{"compound": "PaScSr₂O₆", "space_group": "P2₁/c, monoclinic", "method": "r2SCAN meta-GGA", "shortest Sc–O bond length [Å]": 2.12, "shortest Pa–O bond length [Å]": 2.17, "shortest Sr–O bond length [Å]": 2.51}
{"compound": "Cr3P2", "space_group": "Pnma", "method": "r2SCAN meta-GGA", "shortest Cr–P bond length [Å]": 2.36}
{"compound": "SnCu₃P₇", "space_group": "P2₁/m, monoclinic", "method": "r2SCAN meta-GGA", "shortest P–P distance [Å]": 2.19, "shortest Cu–P bond length [Å]": 2.26, "shortest Sn–P bond length [Å]": 2.62}
{"compound": "Na₆PoO₅", "space_group": "I4mm, tetragonal", "method": "r2SCAN meta-GGA", "shortest Po–O bond length [Å]": 2.12, "shortest Na–O bond length [Å]": 2.22}